Crystal & Space group & Functional & Compression modulus [GPa] \\
\hline
Sc$_2$GeS & R-3m & PET-MAD-S 1.6 (machine-learned potential) & 80 \\
MgCd2AsClI2 & Pm & DFT-HSE06 & 18 \\
ordered Mg$_{0.25}$Hg$_{0.75}$S$_{0.25}$Te$_{0.75}$ & Amm2 & DFT-PBEsol & 43 \\
Sc$_4$TiVCo$_6$ & C2/m & PET-OMat-S (machine-learned potential) & 127 \\